DFT results

Compound & Space group & Case & Method & Total energy per atom referenced to zero strain [meV atom⁻¹] & Average in-plane stress (σxx + σyy)/2 (tensile > 0) [GPa] \\
\hline
CsPbTlCl6 & P312 & +2% biaxial strain in the (11-20) plane, other dimensions held & MACE-MPA-0 (machine-learned potential) & 2.201 & 0.396 \\